Simulation summary

C20H10N2 [P-1], at 4.5 GPa | HSE06+D3(BJ) | calculated band-gap energy 1.18 eV
C14H10Cl4FeO2S7 [P-1, triclinic], at p = 4 GPa | HSE06+D3(BJ) | calculated band-gap energy 0.60 eV
CrPt6Zr [P4/mmm, tetragonal] | PBEsol+DMFT | calculated band-gap energy 0.00 eV
NbRu4Al3 [Cmmm], +1.6% biaxial strain in the (100) plane | HSE06 | calculated band-gap energy 0.00 eV
C10H14MgN4O8 [P-1], at 3 GPa | HSE06+D3 | calculated band-gap energy 4.68 eV
Ba3O7Sn2 [Cmmm, orthorhombic] | PBEsol | calculated band-gap energy 1.83 eV
AlCrF6 [R-3, rhombohedral] | QSGW | calculated band-gap energy 10.67 eV
C2CuK2O6 [Fdd2, orthorhombic], at p = 6 GPa | HISS | calculated band-gap energy 5.02 eV